First-principles data

Q: What does r²SCAN+rVV10 give for the (0001) surface plane of rhombohedral thallium palladium telluride (TlPd2Te3) [R-3m]?
A: The surface energy is 0.22 J/m².